Relaxed structures from a DFT study of these cases:
- an O vacancy with added NH near the interface of amorphous Al2O3 on amorphous InGaZnO4
- an O vacancy near the interface of amorphous Al2O3 on amorphous InGaZnO4

They can include metastable forms and reference structures, such as a clean host or a free molecule. Learned potentials proposed many of the starting structures, and made any amorphous part.

A periodic cell (Al52Ga20HIn20NO157Zn20, charge +4), relaxed in r2SCAN:
271
Lattice="11 0 0 0 11 0 0 0 25.6374" pbc="T T T"
O 0.231 9.909 0.247
Ga 8.272 3.725 0.273
O 7.511 9.464 0.308
O 5.526 7.139 0.393
In 2.557 3.922 0.497
Zn 6.893 0.256 0.704
Zn 3.529 0.516 0.68
Ga 5.656 5.308 1.014
In 9.38 9.081 1.039
O 8.91 5.296 1.098
In 10.905 6.122 1.133
In 3.511 7.494 1.114
O 1.354 7.711 1.131
O 5.864 3.285 1.159
O 3.807 5.358 1.384
O 9.101 2.634 1.56
Zn 10.99 2.899 1.64
O 3.144 2.178 1.717
O 3.281 9.862 1.704
O 0.436 0.974 1.751
Zn 1.412 9.647 1.822
O 0.919 4.48 2.205
O 5.758 0.304 2.398
O 8.75 10.617 2.441
Ga 5.625 2.146 2.52
O 9.639 7.517 2.516
O 6.38 5.659 2.797
Zn 8.407 5.857 2.922
Ga 10.323 0.335 3.038
O 4.331 7.749 3.086
Zn 8.739 2.921 3.393
Ga 2.802 2.043 3.506
O 0.341 9.742 3.476
In 4.253 9.936 3.55
O 7.046 2.186 3.744
O 1.086 6.755 3.745
O 4.543 2.773 3.916
Zn 4.968 4.777 3.878
Ga 10.713 7.971 3.948
Ga 1.39 4.92 3.964
In 7.368 10.979 4.088
O 9.402 4.468 4.321
Zn 2.91 7.162 4.287
In 6.06 7.406 4.29
O 10.014 1.502 4.423
O 1.605 3.042 4.447
O 2.925 0.465 4.473
O 3.22 5.233 4.599
O 5.997 9.476 4.576
O 7.982 6.947 4.92
Zn 1.504 10.084 5.003
O 2.985 8.877 5.153
Ga 5.849 2.53 5.395
Zn 10.806 3.223 5.408
O 6.207 4.362 5.471
O 8.73 10.081 5.476
O 10.689 8.175 5.753
O 6.776 1.041 5.91
O 0.85 4.922 5.942
In 8.261 5.084 5.934
O 5.142 6.91 6.147
In 2.77 3.998 6.341
In 9.84 0.56 6.392
Zn 2.918 0.878 6.599
O 4.316 2.381 6.568
In 8.697 8.283 6.58
Zn 0.326 6.585 6.708
O 0.853 10.762 6.702
O 9.921 2.595 7.049
In 3.905 8.326 6.952
Zn 5.702 5.394 7.278
O 9.401 6.351 7.342
O 1.86 2.423 7.377
O 4.255 10.448 7.375
In 6.468 10.816 7.5
O 1.783 7.709 7.609
O 7.469 4.4 7.778
O 7.067 8.845 7.851
Ga 0.874 9.334 7.876
O 3.993 4.597 7.979
O 8.533 0.417 8.085
In 8.156 2.529 8.441
Ga 4.44 2.52 8.47
O 6.142 1.694 8.608
O 10.171 9.086 8.597
In 0.414 2.969 8.738
Zn 8.623 5.496 8.971
O 4.176 8.303 9.074
O 5.91 6.065 9.321
Ga 3.952 10.249 9.272
O 1.998 9.778 9.352
O 3.505 1.127 9.463
O 9.599 3.833 9.561
Zn 2.309 7.684 9.602
In 6.301 8.084 9.661
O 10.955 1.214 9.768
Ga 4.387 5.157 9.758
In 9.392 10.916 9.925
Zn 1.659 0.498 10.143
Ga 10.058 7.945 10.082
O 4.651 3.376 10.171
O 1.899 3.738 10.169
O 8.423 7.067 10.152
O 5.664 10.2 10.204
O 0.578 6.958 10.316
Zn 6.185 1.228 10.533
O 8.116 1.535 10.535
O 3.268 6.239 10.848
Ga 3.242 2.649 11.183
O 9.861 9.396 11.277
In 1.161 5.269 11.37
In 9.302 2.911 11.543
O 2.176 1.284 11.805
Zn 7.819 6.379 11.924
O 3.431 9.214 11.9
Ga 4.158 7.443 11.998
O 5.982 7.679 11.97
O 5.131 1.281 12.136
Zn 4.98 10.378 12.244
O 10.894 3.938 12.276
O 8.137 4.567 12.291
O 3.667 3.726 12.738
O 10.061 1.28 12.843
N 5.192 3.911 12.856
Ga 0.905 1.212 13.103
Ga 9.842 8.973 13.079
O 8.349 7.824 13.173
Ga 2.233 9.061 13.333
O 0.543 8.133 13.361
Ga 5.742 2.227 13.591
O 5.361 5.092 13.575
O 3.287 7.221 13.577
O 1.174 5.491 13.677
Ga 6.659 8.316 13.729
Zn 3.225 5.248 13.812
O 7.55 2.444 13.921
O 6.15 10.088 13.878
O 1.366 10.627 13.921
Al 0.219 4.01 14.039
Al 8.073 4.157 13.985
O 1.194 2.591 14.252
O 9.517 9.989 14.547
Al 0.654 6.903 14.662
In 9.185 1.138 14.779
O 9.614 3.831 14.776
O 7.542 5.546 14.937
O 3.068 9.197 15.064
O 5.127 1.449 15.242
O 5.709 7.518 15.168
H 3.11 1.194 15.298
Al 5.764 5.586 15.432
O 10.131 7.181 15.489
Al 3.594 7.527 15.507
Al 6.086 10.914 15.492
O 3.991 5.751 15.647
Al 1.866 10.321 15.686
O 2.38 1.013 15.914
O 3.062 3.448 15.946
O 1.889 6.835 15.861
Al 9.791 8.946 15.964
O 7.697 0.358 16.095
Al 1.406 2.559 16.073
O 0.695 4.293 16.129
Al 8.555 6.494 16.113
O 10.604 1.872 16.34
Al 2.403 5.106 16.337
O 8.148 8.283 16.3
O 0.405 9.62 16.425
Al 4.586 2.746 16.469
O 5.832 4.014 16.455
O 5.479 9.74 16.649
Al 9.87 3.567 16.665
Al 6.451 8.18 16.884
O 8.983 5.106 17.138
O 8.128 2.784 17.151
O 6.763 6.325 17.251
O 3.936 7.752 17.372
Al 7.295 4.335 17.474
O 2.667 10.286 17.565
Al 7.847 1.13 17.716
Al 4.179 9.437 17.827
O 4.267 1.883 17.967
O 1.549 2.488 18.007
O 2.52 5.252 18.065
Al 0.941 9.547 18.158
Al 2.632 1.055 18.391
O 10.351 3.472 18.49
Al 2.837 6.928 18.549
O 6.464 0.514 18.615
O 6.66 8.458 18.646
O 10.205 9.063 18.646
O 9.31 0.758 18.663
Al 10.857 1.752 18.685
Al 1.121 4.294 18.74
O 1.423 7.946 18.67
O 0.874 0.201 18.863
O 0.079 5.724 18.919
Al 7.173 6.775 19.087
O 7.465 4.646 19.224
Al 9.408 5.016 19.212
O 8.905 6.806 19.285
Al 10.665 7.407 19.319
Al 5.136 1.431 19.534
O 4.506 9.548 19.541
Al 9.429 10.282 19.66
Al 6.307 9.889 19.797
O 3.335 0.883 20.029
O 3.551 6.712 20.148
O 6.027 6.296 20.346
O 5.996 2.766 20.449
O 1.847 4.19 20.407
O 0.413 1.912 20.455
O 7.943 10.101 20.47
Al 6.217 4.546 20.732
Al 0.901 0.192 20.775
O 1.941 9.74 20.822
O 5.646 0.333 20.935
O 9.733 4.694 20.944
O 0.04 7.454 21.049
Al 3.686 10.299 21.016
Al 2.928 5.402 21.142
O 10.344 10.43 21.123
Al 4.971 7.444 21.231
Al 1.242 2.962 21.54
O 6.191 8.75 21.458
O 4.371 4.5 21.675
Al 6.629 1.644 21.797
Al 0.016 5.767 21.839
Al 1.598 8.171 21.778
O 3.575 8.47 22.003
Al 7.581 9.62 22.129
O 8.264 2.344 22.248
O 1.805 6.29 22.183
O 7.171 4.816 22.285
Al 8.863 4.178 22.416
O 0.951 0.467 22.57
O 2.625 2.438 22.56
O 0.382 3.978 22.658
O 3.846 10.956 22.785
Al 4.121 3.276 22.909
Al 10.551 10.236 22.904
O 5.083 6.724 23.043
O 9.03 9.067 23.011
O 7.082 0.129 23.057
O 5.566 2.261 23.139
O 9.735 5.914 23.111
Al 2.433 0.827 23.334
O 0.733 8.862 23.289
Al 6.512 5.813 23.598
Al 4.11 8.119 23.64
Al 5.368 10.987 23.717
Al 9.235 7.446 23.762
Al 8.628 1.648 23.857
O 9.965 0.522 24.226
O 9.292 3.519 24.229
O 7.518 7.184 24.171
O 5.367 9.248 24.244
Al 0.069 3.923 24.354
O 4.049 3.496 24.674
O 2.818 8.063 24.787
O 2.122 0.499 24.997
Al 5.701 2.687 25.02
O 6.573 4.648 24.994
Al 1.01 8.391 25.012
O 7.465 1.983 25.188
O 0.978 5.143 25.225
O 10.226 7.649 25.233
Al 6.524 8.275 25.168
O 5.185 0.851 25.289
O 0.617 2.579 25.362
Al 0.414 0.744 25.507

A periodic cell (Al52Ga20HIn20NO157Zn20, charge +6), relaxed in r2SCAN:
271
Lattice="11 0 0 0 11 0 0 0 25.6374" pbc="T T T"
Ga 8.305 3.724 0.263
O 7.527 9.454 0.318
O 0.258 9.915 0.271
O 5.537 7.116 0.39
In 2.6 3.922 0.488
Zn 3.578 0.463 0.676
Zn 6.962 0.263 0.753
Ga 5.695 5.292 1.009
In 9.395 9.088 1.04
O 8.94 5.3 1.083
In 10.921 6.132 1.133
In 3.533 7.473 1.134
O 5.905 3.284 1.157
O 1.379 7.705 1.165
O 3.849 5.325 1.453
O 9.131 2.642 1.566
Zn 0.009 2.93 1.647
O 3.242 2.159 1.711
O 3.273 9.839 1.719
O 0.473 1.001 1.774
Zn 1.405 9.63 1.859
O 0.934 4.513 2.21
O 5.716 0.296 2.413
O 8.693 10.676 2.397
Ga 5.503 2.144 2.48
O 9.607 7.543 2.541
O 6.39 5.687 2.8
Zn 8.398 5.878 2.883
Ga 10.27 0.39 2.989
O 4.304 7.743 3.126
Zn 8.643 2.955 3.358
Ga 2.762 2.062 3.475
O 0.267 9.775 3.471
In 4.23 9.946 3.561
O 6.963 2.198 3.713
Zn 4.887 4.823 3.786
O 1.01 6.788 3.822
O 4.486 2.832 3.903
Ga 1.352 4.952 3.966
Ga 10.649 8.024 3.991
In 7.303 0.007 4.072
O 9.339 4.487 4.302
Zn 2.843 7.206 4.299
In 6.031 7.419 4.312
O 9.945 1.531 4.394
O 1.565 3.056 4.415
O 2.904 0.498 4.458
O 3.171 5.274 4.617
O 5.946 9.501 4.637
Zn 1.465 10.18 4.944
O 7.946 6.995 4.959
O 2.915 8.926 5.159
Ga 5.817 2.578 5.338
Zn 10.736 3.231 5.33
O 6.148 4.415 5.452
O 8.652 10.081 5.451
O 10.652 8.235 5.821
O 6.77 1.116 5.929
O 0.792 4.895 5.944
In 8.197 5.104 5.91
O 5.102 6.948 6.187
In 9.735 0.585 6.332
In 2.728 3.976 6.286
O 4.28 2.387 6.518
Zn 2.871 0.902 6.561
In 8.619 8.306 6.59
O 0.751 10.805 6.648
Zn 0.258 6.559 6.666
In 3.848 8.363 6.942
O 9.818 2.623 6.996
O 1.781 2.414 7.299
Zn 5.652 5.416 7.261
O 9.353 6.37 7.337
O 4.196 10.488 7.368
In 6.388 10.857 7.473
O 1.729 7.694 7.568
Ga 0.745 9.288 7.687
O 7.396 4.446 7.775
O 7.022 8.902 7.895
O 3.983 4.505 8.012
O 8.447 0.464 8.061
Ga 4.439 2.604 8.398
In 8.08 2.569 8.415
O 6.08 1.786 8.644
In 0.287 2.938 8.599
O 10.088 9.127 8.557
Zn 8.589 5.512 8.941
O 4.082 8.343 9.096
O 1.897 9.798 9.232
Ga 3.834 10.301 9.236
O 3.386 1.233 9.349
O 5.802 6.103 9.335
O 9.54 3.845 9.533
Zn 2.199 7.721 9.535
In 6.216 8.12 9.656
Ga 4.296 5.187 9.762
O 10.81 1.29 9.851
In 9.266 10.915 9.879
O 1.728 3.781 10.002
Ga 9.989 7.98 10.018
O 8.369 7.077 10.145
O 5.546 10.301 10.128
Zn 1.361 0.282 10.216
O 0.49 6.981 10.266
O 4.47 3.437 10.367
Zn 6.124 1.263 10.543
O 8.052 1.537 10.562
Ga 2.912 2.495 10.704
O 3.137 6.253 10.827
In 1.06 5.295 11.289
O 9.841 9.416 11.251
In 9.381 2.852 11.483
O 2.066 1.249 11.724
O 3.281 9.291 11.848
Zn 8.046 6.331 11.915
Ga 4.039 7.549 11.881
O 5.823 8.045 11.938
O 5.129 1.213 12.181
Zn 5.026 10.272 12.177
O 10.96 3.885 12.262
O 8.269 4.535 12.319
O 5.461 5.381 12.307
N 5.602 4.235 12.648
O 10.06 1.296 12.904
Ga 9.836 8.946 13.043
Ga 0.905 1.22 13.141
O 8.308 7.809 13.149
O 0.567 8.112 13.317
Ga 2.198 9.124 13.334
O 4.598 3.746 13.353
O 3.401 7.194 13.538
O 1.291 5.448 13.595
Ga 5.75 1.987 13.657
Ga 6.62 8.348 13.714
Zn 3.301 5.254 13.751
O 6.17 10.136 13.929
O 7.474 2.443 13.998
Al 0.282 3.99 14.034
Al 8.092 4.109 14
O 1.351 10.65 13.975
O 1.34 2.614 14.21
O 9.553 9.931 14.532
Al 0.744 6.862 14.596
In 9.211 1.075 14.821
O 9.651 3.843 14.757
O 7.42 5.49 14.915
O 3.088 9.179 15.028
O 5.759 7.577 15.226
O 5.157 1.43 15.342
H 3.221 1.141 15.406
O 10.196 7.099 15.399
O 4.14 5.691 15.521
Al 3.698 7.523 15.451
Al 6.119 10.886 15.569
Al 1.912 10.295 15.736
O 2.003 6.773 15.774
O 2.427 0.991 15.947
Al 5.869 5.708 15.885
Al 9.875 8.877 15.928
O 3.134 3.432 15.957
Al 8.62 6.43 16.029
O 7.752 0.274 16.133
Al 1.47 2.54 16.06
O 0.752 4.282 16.059
O 10.672 1.862 16.256
Al 2.472 5.08 16.308
O 8.254 8.209 16.304
O 0.45 9.56 16.441
Al 4.631 2.753 16.568
Al 9.933 3.536 16.643
O 5.871 4.025 16.683
O 5.516 9.728 16.716
Al 6.58 8.254 16.936
O 8.213 2.675 17.129
O 8.961 5.05 17.077
O 6.754 6.394 17.31
O 3.97 7.698 17.348
Al 7.41 4.161 17.589
O 2.706 10.235 17.568
Al 7.911 1.051 17.758
Al 4.205 9.375 17.866
O 4.284 1.854 18.016
O 1.582 2.481 18.003
O 2.579 5.226 18.032
Al 0.979 9.515 18.195
Al 2.656 1.024 18.417
O 10.383 3.448 18.472
O 6.502 0.503 18.637
Al 2.887 6.891 18.558
O 9.383 0.72 18.683
Al 10.907 1.74 18.744
O 1.47 7.901 18.655
O 6.791 8.496 18.686
O 10.265 9.034 18.701
Al 1.191 4.27 18.752
O 0.934 0.19 18.868
O 0.128 5.686 18.901
Al 7.244 6.8 19.13
O 7.57 4.581 19.279
Al 9.477 4.982 19.282
O 8.97 6.761 19.302
Al 10.728 7.37 19.34
Al 5.162 1.405 19.575
O 4.561 9.494 19.567
Al 9.482 10.252 19.707
Al 6.359 9.887 19.847
O 3.359 0.834 20.054
O 3.607 6.688 20.149
O 6.083 6.271 20.339
O 1.914 4.18 20.412
O 0.478 1.902 20.477
O 6.035 2.741 20.464
O 7.993 10.138 20.519
Al 0.973 0.173 20.798
Al 6.252 4.521 20.766
O 1.982 9.696 20.818
O 5.676 0.307 20.957
O 9.822 4.655 20.988
Al 3.728 10.252 21.049
O 0.104 7.407 21.064
O 10.412 10.419 21.148
Al 2.989 5.392 21.164
Al 5.029 7.427 21.245
O 6.265 8.721 21.465
Al 1.312 2.955 21.561
O 4.436 4.488 21.68
Al 6.675 1.618 21.823
Al 1.645 8.149 21.803
Al 0.09 5.743 21.896
O 3.632 8.457 22.013
O 1.881 6.282 22.214
Al 7.634 9.608 22.166
O 8.307 2.329 22.261
O 7.223 4.811 22.295
Al 8.903 4.159 22.439
O 1.019 0.452 22.583
O 2.695 2.422 22.565
O 0.486 3.984 22.688
O 3.896 10.933 22.809
Al 4.179 3.271 22.922
Al 10.61 10.231 22.929
O 5.128 6.704 23.043
O 9.088 9.059 23.033
O 7.118 0.113 23.08
O 9.789 5.9 23.142
O 5.617 2.258 23.154
O 0.783 8.849 23.307
Al 2.494 0.819 23.353
Al 6.561 5.806 23.608
Al 4.145 8.089 23.659
Al 5.413 10.957 23.749
Al 9.278 7.436 23.781
Al 8.681 1.641 23.871
O 10.024 0.524 24.238
O 9.351 3.505 24.23
O 7.558 7.179 24.184
O 5.397 9.221 24.258
Al 0.123 3.929 24.372
O 4.101 3.506 24.683
O 2.851 8.037 24.808
O 2.163 0.495 25.014
Al 5.749 2.672 25.025
O 6.63 4.641 24.997
Al 1.048 8.388 25.035
O 7.514 1.978 25.197
O 1.025 5.156 25.24
Al 6.552 8.256 25.184
O 5.236 0.838 25.309
O 10.264 7.653 25.253
O 0.678 2.592 25.387
Al 0.463 0.752 25.525

A periodic cell (Al52Ga20HIn20NO157Zn20, charge +6), relaxed in HSE06:
271
Lattice="11 0 0 0 11 0 0 0 25.6374" pbc="T T T"
O 0.219 9.905 0.242
Ga 8.299 3.727 0.252
O 7.52 9.453 0.312
O 5.52 7.15 0.368
In 2.588 3.934 0.482
Zn 6.883 0.239 0.688
Zn 3.531 0.521 0.667
Ga 5.667 5.32 0.992
In 9.381 9.072 1.03
O 5.867 3.292 1.15
O 8.937 5.294 1.081
In 10.917 6.12 1.11
In 3.516 7.492 1.101
O 1.365 7.707 1.131
O 3.823 5.363 1.386
O 9.121 2.648 1.55
Zn 0.013 2.907 1.61
O 0.437 0.971 1.738
O 3.135 2.192 1.7
O 3.274 9.877 1.712
Zn 1.406 9.655 1.806
O 0.91 4.502 2.214
O 5.752 0.311 2.394
Ga 5.615 2.149 2.494
O 9.637 7.527 2.512
O 8.74 10.602 2.45
O 6.37 5.69 2.783
Zn 8.391 5.885 2.87
Ga 10.305 0.347 3.005
O 4.308 7.755 3.085
Zn 8.716 2.926 3.365
Ga 2.795 2.06 3.482
O 0.329 9.756 3.467
In 4.244 9.945 3.532
O 7.026 2.189 3.728
Zn 4.928 4.79 3.817
O 1.063 6.768 3.796
O 4.534 2.792 3.882
Ga 10.706 7.997 3.937
Ga 1.385 4.934 3.958
In 7.338 10.982 4.058
O 9.365 4.458 4.33
Zn 2.885 7.186 4.281
In 6.022 7.419 4.284
O 10.001 1.492 4.41
O 1.607 3.052 4.438
O 2.933 0.488 4.462
O 3.205 5.248 4.617
O 5.969 9.487 4.564
O 7.927 6.961 4.921
Zn 1.503 10.136 4.965
O 2.97 8.906 5.157
Ga 5.837 2.554 5.344
Zn 10.77 3.227 5.359
O 6.175 4.386 5.452
O 8.633 10.095 5.509
O 10.633 8.197 5.751
O 6.752 1.071 5.889
O 0.834 4.903 5.945
In 8.211 5.096 5.897
O 5.13 6.945 6.172
In 9.792 0.554 6.349
In 2.744 3.978 6.308
O 4.315 2.398 6.535
In 8.635 8.27 6.528
Zn 2.935 0.905 6.55
Zn 0.275 6.576 6.646
O 0.789 10.765 6.664
In 3.878 8.351 6.934
O 9.892 2.577 7.026
Zn 5.67 5.389 7.241
O 9.354 6.363 7.308
O 1.856 2.415 7.357
O 4.261 10.464 7.388
In 6.466 10.825 7.432
O 1.748 7.71 7.575
O 7.445 4.404 7.753
Ga 0.819 9.319 7.788
O 7.066 8.879 7.866
O 4.01 4.513 8.012
O 8.493 0.451 8.072
In 8.133 2.545 8.415
Ga 4.48 2.581 8.422
O 6.127 1.732 8.618
In 0.34 2.892 8.645
O 10.162 9.129 8.615
Zn 8.625 5.49 8.926
O 4.137 8.294 9.069
Ga 3.914 10.258 9.246
O 5.874 6.068 9.35
O 1.99 9.773 9.282
O 3.466 1.198 9.421
Zn 2.252 7.67 9.536
O 9.574 3.81 9.552
In 6.265 8.079 9.608
O 10.913 1.204 9.792
Ga 4.353 5.172 9.762
In 9.345 10.909 9.884
O 1.768 3.751 10.075
O 8.412 7.064 10.134
Ga 10.021 7.976 10.062
Zn 1.499 0.305 10.234
O 5.599 10.187 10.194
O 4.554 3.417 10.312
O 0.529 6.971 10.295
Zn 6.195 1.168 10.495
O 8.11 1.516 10.554
Ga 3.01 2.511 10.785
O 3.215 6.226 10.853
In 1.01 5.256 11.283
O 9.825 9.408 11.281
In 9.285 2.895 11.541
O 2.117 1.271 11.768
Zn 7.892 6.397 11.902
Ga 4.104 7.528 11.887
O 3.36 9.27 11.877
O 5.93 7.732 11.991
O 5.229 1.192 12.149
Zn 5.009 10.299 12.224
O 10.873 3.91 12.277
O 8.121 4.572 12.308
O 10.063 1.312 12.905
O 3.68 3.693 12.955
Ga 0.906 1.241 13.141
Ga 9.828 8.973 13.08
N 4.909 3.702 13.188
O 8.328 7.821 13.192
O 5.462 4.769 13.288
O 0.553 8.162 13.372
Ga 2.227 9.105 13.354
O 3.381 7.284 13.538
Ga 5.875 1.936 13.626
O 1.129 5.521 13.59
Zn 3.097 5.418 13.753
Ga 6.635 8.31 13.755
O 6.152 10.098 13.934
O 7.558 2.472 13.96
Al 0.216 4.023 14.048
Al 8.049 4.192 14.01
O 1.385 10.663 13.954
O 1.258 2.642 14.231
Al 0.67 6.91 14.643
O 9.535 9.963 14.567
In 9.222 1.097 14.822
O 9.606 3.929 14.783
O 7.44 5.557 14.972
O 3.076 9.196 15.066
H 3.132 1.196 15.332
O 5.184 1.441 15.299
O 5.724 7.579 15.254
O 4.095 5.704 15.508
O 10.164 7.158 15.488
Al 3.675 7.543 15.483
Al 6.107 10.882 15.573
Al 1.893 10.321 15.727
O 1.982 6.772 15.757
O 2.394 1.019 15.929
Al 5.838 5.723 15.86
O 3.113 3.435 15.966
Al 9.834 8.925 15.983
O 7.729 0.323 16.12
Al 1.43 2.568 16.069
O 0.735 4.306 16.083
Al 8.594 6.472 16.096
O 10.623 1.902 16.263
Al 2.459 5.082 16.32
O 8.202 8.25 16.333
O 0.432 9.603 16.442
Al 4.614 2.745 16.547
O 5.843 4.035 16.645
Al 9.894 3.568 16.66
O 5.495 9.739 16.724
Al 6.53 8.249 16.959
O 8.947 5.083 17.131
O 8.175 2.724 17.154
O 6.721 6.385 17.32
O 3.939 7.72 17.362
Al 7.364 4.215 17.586
O 2.682 10.273 17.569
Al 7.884 1.088 17.752
Al 4.174 9.404 17.865
O 4.27 1.855 18
O 1.556 2.49 18.003
O 2.55 5.249 18.04
Al 0.958 9.543 18.188
Al 2.636 1.045 18.419
O 10.368 3.47 18.479
O 6.485 0.52 18.631
Al 2.852 6.912 18.566
O 1.44 7.928 18.648
O 9.358 0.743 18.67
Al 10.884 1.76 18.743
Al 1.155 4.292 18.746
O 6.73 8.481 18.702
O 10.232 9.056 18.665
O 0.905 0.207 18.87
O 0.101 5.712 18.901
Al 7.209 6.79 19.147
O 7.518 4.633 19.28
Al 9.445 5.014 19.261
O 8.939 6.792 19.291
Al 10.697 7.395 19.328
Al 5.144 1.415 19.566
O 4.531 9.528 19.562
Al 9.456 10.271 19.686
Al 6.328 9.896 19.846
O 3.346 0.854 20.047
O 3.577 6.704 20.151
O 1.885 4.197 20.404
O 6.047 6.289 20.364
O 0.454 1.914 20.473
O 6.002 2.766 20.455
O 7.97 10.131 20.496
Al 0.935 0.184 20.792
Al 6.213 4.541 20.778
O 1.949 9.712 20.808
O 5.671 0.332 20.952
O 9.779 4.679 20.969
O 0.072 7.429 21.049
Al 3.688 10.267 21.036
O 10.377 10.429 21.131
Al 2.957 5.408 21.162
Al 4.998 7.45 21.25
Al 1.282 2.974 21.549
O 6.226 8.753 21.462
O 4.397 4.5 21.691
Al 6.655 1.649 21.802
Al 1.61 8.162 21.791
Al 0.051 5.759 21.871
O 3.598 8.477 22.002
O 8.276 2.357 22.246
O 1.838 6.298 22.195
Al 7.607 9.631 22.15
O 7.185 4.823 22.303
Al 8.875 4.188 22.432
O 0.981 0.453 22.572
O 2.652 2.432 22.562
O 0.444 4 22.666
O 3.86 10.95 22.784
Al 4.144 3.267 22.915
Al 10.573 10.235 22.913
O 5.1 6.739 23.044
O 9.054 9.068 23.015
O 7.114 0.144 23.066
O 5.577 2.242 23.14
O 9.752 5.916 23.115
Al 2.453 0.823 23.339
O 0.745 8.853 23.29
Al 6.525 5.827 23.609
Al 4.127 8.138 23.647
Al 5.387 0.012 23.703
Al 8.634 1.642 23.845
Al 9.253 7.448 23.764
O 9.979 0.526 24.21
O 9.32 3.522 24.215
O 7.534 7.194 24.168
O 5.39 9.267 24.23
Al 0.097 3.912 24.351
O 4.075 3.5 24.671
O 2.832 8.077 24.79
O 2.125 0.484 24.992
Al 5.721 2.688 25.021
O 6.593 4.664 25
Al 1.02 8.395 25.014
O 7.483 1.999 25.178
O 1.003 5.121 25.237
O 10.242 7.647 25.234
Al 6.532 8.281 25.154
O 5.2 0.855 25.287
O 0.634 2.569 25.349
Al 0.42 0.742 25.493
